Si(001)–Si4O5N2 interface, O atom (bonded to 3 Si at 1.76 to 1.79 Å; 2.5 Å from the defect's centre; 2.3 Å into the Si from the interface) at interstitial H (charge +1; 0.9 Å into the Si from the interface) in a stack by DFT-HSE06 (remark: one small model of the interface) → ground-state intrinsic atomic orbital (IAO) charge on the oxygen atom -0.81 e
[CrF3(OH)2(H2O)]²⁻ dianion in the aqueous phase, octahedral, spin multiplicity 4 by ωB97M-V/SMD//B3LYP-D4 with no outer waters → HOMO energy -8.685 eV, LUMO energy level (E_LUMO, potentially a diffuse state) 0.860 eV, Gibbs energy of solvation in a continuum solvent -986.8 kJ mol⁻¹, electric dipole moment with respect to the center of mass 9.59 D
scission of chemisorbed Rh(C2H4) into adsorbed Rh and adsorbed C2H4 on Al/Rh-terminated RhAl(110) by rev-vdW-DF2 (remark: this method missed its lab check) → activation barrier relative to the adsorbed reactant 0.63 eV
regular Ga-O bonding site near the all-amorphous interface of Al2O3 on In3GaZn2O8, 0.4 Å into the amorphous Al2O3 from interface 1, total charge 0, reaction: Ga-O + H2O → Ga-OH + H-O by HISS (remark: one path at one site in one model; the end is hardly a minimum; the products have a lower arrangement; not checked against measurements) → activation energy for the reverse reaction, Ea,r 0.05 eV, energy of the final state relative to the initial state 0.76 eV
SiBrN(CH3)2 adsorbed on Si-terminated ZrSi2(021) (axes c < a < b) by r2SCAN+rVV10//rev-vdW-DF2 (remark: the same calculation in rev-vdW-DF2 missed its lab check) → formation energy with gas-phase CH4, NH3, SiH4, HBr and H2 molecules as reference -0.41 eV
Mo(110) surface covered by half a monolayer of oxygen on triply coordinated sites in a (2×1) pattern, reaction H2 → H* + H* (with one H going to the surface's O), A = 1.12 nm², P = 10 Pa by transition-state theory on optB88-vdW//r2SCAN+rVV10 (remark: r2SCAN+rVV10 missed its lab check on barriers; the product can fall back, so it assumes a further step that takes 1 s; with estimated vibrations) → base-10 logarithm of the per-site net rate in s⁻¹ at 150 °C, assuming no competing reactions -9.9, base-10 logarithm of the per-site net rate in s⁻¹ at 250 °C, assuming no competing reactions -10.1, base-10 logarithm of the per-site net rate in s⁻¹ at 350 °C, assuming no competing reactions -10.2, base-10 logarithm of the per-site net rate in s⁻¹ at 450 °C, assuming no competing reactions -10.3
pentatitanium trisilicide (P6_3/mcm, no. 193), vacancy-mediated cobalt diffusion, at a Ti lattice site with a paired Ti vacancy, rich limits bounded by the pure elements or by spontaneously forming vacancies, no competing compounds included by DFT-r2SCAN (remark: this method missed its lab check; diffusion in real samples may be far faster) → Q with thermal equilibrium vacancies (Ti-rich limit) 5.41 eV, Q with thermal equilibrium vacancies (Si-rich limit) 4.11 eV
BaCu2As2 (I4/mmm, no. 139), r²SCAN geometry by r2SCAN + Boltzmann transport with a constant mean free path (remark: this method missed its lab check) → ordinary low-field Hall coefficient RH for B ∥ a at 295 K (negative for electrons) 1.02 ×10⁻¹⁰ m³/C, normal Hall coefficient at 295 K in a weak magnetic field parallel to c (negative for n-type conduction) 1.19 ×10⁻¹⁰ m³/C, direction-averaged ordinary low-field Hall coefficient RH at 295 K (negative for electrons) 1.08 ×10⁻¹⁰ m³/C
LuNi2Ge2 (I4/mmm, no. 139), r²SCAN geometry by PBEsol + Boltzmann transport with a constant mean free path (remark: the same calculation in r2SCAN missed its lab check; the mean Hall coefficient's sign depends on the scattering that is assumed) → ordinary low-field Hall coefficient RH for B ∥ a at 295 K (negative for electrons) 0.559 ×10⁻¹⁰ m³/C, normal Hall coefficient at 295 K in a weak magnetic field parallel to c (negative for n-type conduction) -0.943 ×10⁻¹⁰ m³/C, direction-averaged ordinary low-field Hall coefficient RH at 295 K (negative for electrons) 0.058 ×10⁻¹⁰ m³/C
Si(110), with one H on each top Si atom, etch step H2O2(g) → H2O (near the surface, with no covalent bond to it) + O (on the site's own Si and its neighbour Si), with the surface's Si-Si (the named bond) parted (the first reaction of H2O2 near the Si-Si chain bond of (*Si)(*SiH)SiF2; once the site has reacted with 1 HF), 1.25 nm² cell by HSE06-D3(BJ)//r2SCAN+rVV10 (remark: r2SCAN+rVV10 missed its lab check on barriers; another bond may react more easily) → ΔE‡ relative to the adsorbed reactants 0.63 eV, E(TS) − E(separated reactants) 0.35 eV, ΔE‡_rev 5.81 eV
SiMe2Cl2 adsorbed on Ir(111), with a quarter layer of O in fcc hollows (2×2), adsorbed without dissociation, 0.98/nm² by r2SCAN+rVV10 (remark: at best metastable, as a reacted form is lower in r2SCAN+rVV10) → deformation energy of the surface 0.05 eV, adsorbate preparation energy 0.10 eV, adsorbate-surface interaction energy E_int at the adsorbed geometry -1.01 eV, nonlocal dispersion component of E_ads -0.51 eV
cyclic surface species [C(C(CH3)2)CHCHC(CH3)(O)CHCH] on Ru(10-11) by rev-vdW-DF2 (remark: this method missed its lab check) → formation energy (gas-phase references: CH4, H2O, H2) 6.31 eV
silicon carbide (P6_3mc, no. 186), S dopant on the C sublattice at the Si core of the 30° Shockley partial on the basal plane, 4H polytype, Burgers vector 1/3⟨1-100⟩, line along ⟨11-20⟩, glide plane (0001), core structure: glide set, with its core atoms paired along the line, one defect per 12.3 Å of line by DFT-r2SCAN → shortest interatomic distance from S in the bulk crystal (charge state +2) 2.18 Å, net charge on the sulfur atom from Löwdin population analysis, for the bulk defect with total charge +2 0.00 e
periclase (magnesium oxide), magnesium-site carbon, q = +2, C relaxed off-site, no electron–phonon scattering, defect density 1e20 cm⁻³ by HSE06 (partly with r2SCAN force constants) + T-matrix and Boltzmann transport (remark: the same calculation in r2SCAN missed its lab check on dopants that give free carriers) → average phonon-defect scattering rate at 2 THz due to the mass difference only 0.023 ns⁻¹, average phonon-defect scattering rate at 3 THz due to the mass difference only 0.12 ns⁻¹, average phonon-defect scattering rate at 4 THz due to the mass difference only 0.37 ns⁻¹, average phonon-defect scattering rate at 6 THz due to the mass difference only 2.0 ns⁻¹, average phonon-defect scattering rate at 8 THz due to the mass difference only 8.5 ns⁻¹, average phonon-defect scattering rate at 12 THz due to the mass difference only 14 ns⁻¹
amorphous Ga2O3, Ga atom (bonded to 4 O; 3.80 Å from the defect) at an O vacancy holding two H (charge +2; as one H on metal and a hydroxyl; the missing O was bonded to 3 Ga; nearest metals Ga at 1.8 Å, Ga at 1.8 Å, Ga at 2.6 Å, Ga at 3.1 Å and Ga at 3.5 Å) by DFT-r2SCAN (remark: not checked against measurements; a learned potential made the glass; without the cell's charged background, about 0.2 eV higher per unit of positive charge; with the core hole its sign may differ) → initial-state Ga 1s core-level binding energy shift relative to the Ga average in the defect-free film 0.15 eV, initial-state chemical shift of the Ga 1s XPS binding energy from the same atom's defect-free value 0.24 eV
calcium fluoride (Fm-3m, no. 225), fluorine-site arsenic by r2SCAN with HSE06 band edges (remark: such peaks were too low in GaN) → emission maximum assuming radiative hole capture by a center of charge +1 2.42 eV
bare (0001) surface of α-Al2O3, ligand transfer O* + NbF5 → O-NbF4* + F*, which hands F to a top Al atom (originally bonded to 3 O), 1.37 nm² surface cell by ωB97M-V//r2SCAN+rVV10 (remark: not checked against measurements; a higher saddle may lie on the way) → intrinsic barrier from the adsorbed state 0.11 eV, energy of the transition state relative to the isolated reactants -4.29 eV, backward reaction barrier 0.15 eV, overall energy barrier (largest energy rise from any state to any later state) 0.11 eV
antiparallel bilayer of Bi2Se3 on InSe sliding from AbbA BaCbA to AbbA CbAcB stacking, sites labeled bottom to top, uppercase for anions and lowercase for cations, strained to the same lattice parameter by rev-vdW-DF2 (remark: not checked against measurements) → lattice parameter a 4.094 Å, change in the electrostatic potential step (top vacuum minus bottom vacuum) -24.5 mV, switchable 2D polarization (half the absolute change in out-of-plane dipole moment per unit area) 0.108 pC/m
amorphous InGaZnO4 with a surface OH density of 6.9 nm⁻², surface In atom (bonded to 5 O, and to O of the adsorbate; 1.2 Å below the adsorbate-free surface's top heavy atom) beside the adsorbed product of the step O-ZrCl3* + H2O → O-ZrCl2(OH)* + HCl (earlier: ZrCl4 binds at O-H and loses Cl as HCl), adsorption density 0.86 nm⁻² by HSE06 ΔSCF on r2SCAN+rVV10 geometries (remark: its lab check passed, but had no case like this; one small patch, and a learned potential made the glass; the surface is metastable, as it has a lower form; its calibration, in a metal, may not carry over; the product may have lower forms) → In 3d5/2 core-level binding energy (CLBE, from the surface's pre-adsorption vacuum level, aligned to one measured peak) 449.26 eV
CuAl2 (I4/mcm), free-standing 1.1 nm thick (100) film, 11 atomic layers, both faces Al-terminated and cut 1.09 Å above the next Al layer by RPBE on rescaled r2SCAN geometries (remark: not checked against measurements) → energy ΔE above the bulk crystal at T = 0 K with Al metal as the reservoir for atoms in excess of stoichiometry 0.183 eV/atom, 0 K surface excess energy per nominal area with a metallic Al reservoir for off-stoichiometric atoms 1.08 J m⁻²
non-crystalline In–Ga–Zn oxide with [In]:[Ga]:[Zn] = 4:1:1, O atom (neighbours In at 2.07 Å (which has 6 O), In at 2.16 Å (4 O), In at 2.28 Å (6 O), In at 2.51 Å (6 O); 3.25 Å from the defect) at an O vacancy (charge +1; the missing O was bonded to 2 In and 1 Ga; nearest metals In at 1.9 Å, In at 2.0 Å, Ga at 2.8 Å, In at 3.2 Å and In at 4.0 Å) by LAK on r2SCAN geometries (remark: not checked against measurements; a learned potential made the glass; it may ionize in a larger cell; this form is never the stable one in HSE06) → contact hyperfine parameter for O-17 -37.3 MHz, ¹⁷O hyperfine principal value (smallest in magnitude) -29.6 MHz, ¹⁷O hyperfine coupling Ayy (intermediate-magnitude principal value) -29.9 MHz, principal ¹⁷O hyperfine coupling constant of largest magnitude -52.4 MHz
gas-phase reaction BMe3(PMe3) → BMe3 + PMe3 by a collision-limit estimate on ωB97M-V//PBE0-D3(BJ) (remark: not checked against measurements) → common logarithm of an upper bound on the high-pressure-limit rate constant in s⁻¹ at 200 °C 12.0
N2H4 on an isolated h-BN monolayer (no support), adsorbed without dissociation, 0.74/nm² by r2SCAN+rVV10 → deformation energy of the surface 0.01 eV, adsorbate preparation energy -0.01 eV, adsorbate-surface interaction energy E_int at the adsorbed geometry -0.24 eV, nonlocal dispersion component of E_ads -0.12 eV, ZPE change on adsorption 0.02 eV, ω_max of the adsorbate (harmonic) 3544 cm⁻¹
non-crystalline In–Ga–Zn oxide with [In]:[Ga]:[Zn] = 1:1:4, O atom (bonded to 1 In and 3 Zn at 1.92 to 2.19 Å) (the higher in coupling of 2 such), melt-quench model no. 3, without defects by LAK on r2SCAN geometries (remark: such values missed their lab check; a learned potential made the glass) → ¹⁷O C_Q 3.42 MHz